Calculated properties

Crystal, Method, Remark, Place-exchange energy with a surface atom [eV]
Re/Fe(100) (single adatom), RPBE, -, -1.018
single Co adatom on Ta(110) with Pb in a quarter of its top layer, r²SCAN+rVV10, "the adatom is metastable, as it's lower once it enters or rearranges the surface; functionals disagree on its spin; the added element's arrangement is assumed", -1.197
single Cu adatom on Al(111) with Pb in a quarter of its top layer, r²SCAN+rVV10, "the adatom is metastable, as it's lower once it enters or rearranges the surface; the added element's arrangement is assumed", -0.698
a single Os adatom on Rh(100), r²SCAN+rVV10, the program warned about an electronic state, -0.766